Calculated properties

## SrRu2SiP [I4mm, no. 107]
PET-OMat-S (machine-learned potential) results
remark: without LO-TO splitting
highest optical phonon frequency at Γ: 378 cm-1

## ordered In0.5Ga0.5S0.5Se0.5 [P3m1, no. 156], -0.75% equibiaxial strain in (0001)
rev-vdW-DF2 results
strain energy: 0.927 meV/atom
mean in-plane normal stress in the tension-positive convention: -0.659 GPa

## Pt2Si [Fm-3m]
HSEsol results
calculated bandgap: 0.0 eV

## MgTiN2 [R-3m, no. 166]
DFT (PBEsol) results
remark: without LO-TO splitting
highest optical phonon frequency at Γ: 680 cm-1

## B2 NiMn [Pm-3m], +4.5% uniaxial strain along [111]
HISS results
electronic density of states near the Fermi level (within about 0.2 eV): 0.124 states/eV per atom
spin polarization near the Fermi level: 99.99 %
largest local spin magnetic moment μ_spin: 4.167 μ_B
strain energy: 19.00 meV/atom
longitudinal stress in uniaxial tension (+) or compression (−): 10.95 GPa

## LuCu2GaS4 [I-4, no. 82]
r2SCAN meta-GGA results
volume per atom: 20 Å³ per atom

## Ta2PtPd [Amm2]
MACE-MPA-0 (machine-learned potential) results
volume per atom: 17 Å³ per atom

## FeNi2Te4 [C2/m, no. 12], +1% equibiaxial strain in (001)
DFT (PBEsol) results
remark: without LO-TO splitting
highest optical phonon frequency at Γ: 208 cm-1

## Ni3Se4O2 [R3]
r2SCAN+rVV10 results
volume per atom: 16 Å³ per atom

## Cd2Hg2ZnSe5 [R3m]
rMS-RPBEl results
remark: doubtful: it includes the strain energy of another functional's geometry
enthalpy of formation: -0.4 eV per atom

## cadmium monoxide (CdO) [I4/m, no. 87], +3.6% [100] uniaxial strain, lateral dimensions fixed
DD-r2SCANH results
calculated bandgap: 2.1 eV
lab value: unstrained CdO (rock-salt, Fm-3m): band gap = 0.8 eV (298 K, indirect)

## RbCs2Bi [Fm-3m, no. 225]
DFT (PBEsol) results
enthalpy of formation: -0.3 eV per atom

## Mn3Ni2 [P4/mmm, no. 123]
PBEsol+DMFT results
calculated bandgap: 0.0 eV

## Sc2TeS [R-3m], on the lattice of Y2TeS
r2SCAN meta-GGA results
remark: doubtful
ρ(300 K): 179 μΩ·cm

## Cs2AgRhCl6 [P-3m1, no. 164], +2% equibiaxial strain in (10-10)
DD-RSH-CAM+SOC results
calculated bandgap: 5.3 eV

## Na2PtS2 [Immm, no. 71]
HSE12s+SOC results
remark: doubtful
CBM effective mass: 0.43 mₑ